Simulation summary

With r²SCAN, we obtain for a Zn atom occupying a Pt lattice site (next to 8 Al, 2 Cu and 1 Pt) in Pt₂NiCuAl₆ (space group Cm, monoclinic) (site fraction 1/6) a density of states within about 0.4 eV of the Fermi level of 0.195 states/eV per atom. With r²SCAN, we obtain for the neutral Pb vacancy in Sr₂PbGe₂ (space group Cmmm, orthorhombic) (supercell size: 30 atoms) a density of states within about 0.4 eV of the Fermi level of 0.397 states/eV per atom.